an O vacancy with added H and Cl near the interface of SiO2 on Si0.75Ge0.25(001) strained to Si, 0.3 Å into the Si0.75Ge0.25 from interface 1; HISS (remark: one site in one model; not checked against measurements); E_b relative to isolated H and Cl atoms (positive if bound), charge state q = 0 before and after binding: 5.54 eV; binding energy (positive if bound) relative to a free H atom and a free Cl atom (Fermi level at the VBM of Si0.75Ge0.25): 5.54 eV; binding energy (positive if bound) relative to a free H atom and a free Cl atom (Fermi level at mid-gap of Si0.75Ge0.25): 5.54 eV; binding energy (positive if bound) relative to a free H atom and a free Cl atom (Fermi level at the CBM of Si0.75Ge0.25): 5.54 eV